Computed values

formula & space group & case & method & remark & result \\
\hline
HfW2O8 & P-3m1 & -1.6% biaxial strain in the (0001) plane & HSE06+D3 & - & calculated direct gap E$_g$,dir 5.297 eV; strain energy 3.670 meV per atom; average in-plane stress (tensile positive) -2.178 GPa \\
ordered In$_{0.75}$Ga$_{0.25}$Se$_{0.5}$S$_{0.5}$ & No. 160 & +2% biaxial strain in the (0001) plane, other dimensions held & PBEsol+D3 & - & calculated direct gap E$_g$,dir 0.232 eV \\
RbBaSrO$_6$Br & No. 160 & on the lattice of RbBaSrO6I & evGW0@r²SCAN & - & calculated direct gap E$_g$,dir 3.591 eV \\
KCd$_2$InSe$_4$ & No. 121 & +1% biaxial strain in the (001) plane & GGA-PBEsol & doubtful: it relaxed to a cell whose proportions differ from the given one's by over 8% & calculated direct gap E$_g$,dir 0.667 eV \\
HfSnPtS$_6$ & No. 156 & - & optB88-vdW & - & calculated direct gap E$_g$,dir 1.323 eV \\
Rb2SeI4 & I4/mmm & on the lattice of K2SeI4 & DSH & - & calculated direct gap E$_g$,dir 3.362 eV \\
ordered Sc$_{0.25}$Ga$_{0.25}$Al$_{0.5}$N & No. 65 & -1.5% uniaxial strain along [100] & HSE & - & calculated direct gap E$_g$,dir 3.633 eV; strain energy 2.839 meV per atom; axial stress under uniaxial loading (tensile positive) -6.623 GPa \\
ordered Mg$_{0.2}$Hg$_{0.8}$S & No. 160 & - & HSE & - & calculated direct gap E$_g$,dir 0.792 eV; m$_h$* (harmonic average over directions) 0.230 m_e \\
AcBr$_2$I & No. 63 & +2% uniaxial strain along [010] & M11-L & - & calculated direct gap E$_g$,dir 3.296 eV \\
calcium nitride chloride & No. 194 & - & GW (G0W0@PBE) & - & calculated direct gap E$_g$,dir 3.830 eV \\
K$_2$CaCdSb$_2$ & No. 115 & +2.4% uniaxial strain along [100] & DD-r²SCANH & - & calculated direct gap E$_g$,dir 1.585 eV \\
Pb$_4$CdSe$_2$Te$_3$ & No. 160 & - & WC & - & calculated direct gap E$_g$,dir 0.444 eV \\
brownmillerite Sr$_2$In$_2$O$_5$ & - & - & AM05 & - & calculated direct gap E$_g$,dir 1.053 eV \\
ScBiO4 & C2/c & - & MVS & - & calculated direct gap E$_g$,dir 2.068 eV \\
CsPH$_2$ & No. 44 & - & HSE & - & calculated direct gap E$_g$,dir 2.893 eV \\
BaSrTe2 & P4/mmm & +2% uniaxial strain along [001], other dimensions held & M06 & - & calculated direct gap E$_g$,dir 3.078 eV \\